Calculated properties

## In5BiSb3As in R3m, No. 160, (10-11) surface
r2SCAN+rVV10 results
surface energy: 0.5 J/m2

## Mn2RhIr in Cmmm, No. 65, (0 2 1) surface
r²SCAN results
surface energy: 2.2 J/m2

## B2 TiCo in Pm-3m, (111) surface
r²SCAN results
surface energy: 2.7 J/m2

## Sc4As3 in Pnma, (101) surface
r2SCAN+rVV10 results
surface energy: 1.3 J/m2

## Zr3TaOs3Si2 in P-62m, (30-31) surface
r²SCAN results
remark: perhaps lowered by a distortion
surface energy: 2.6 J/m2

## Rh3O4F in Cm, No. 8, (4 0 -1) surface
r²SCAN results
remark: may be polar
surface energy: 0.8 J/m2

## Be2SbO3F in R3, No. 146, (0001) surface
r2SCAN+rVV10 results
surface energy: 0.5 J/m2

## CrTcOF5 in P2/c, (111) surface
r2SCAN+U results
remark: may be polar
surface energy: 1.0 J/m2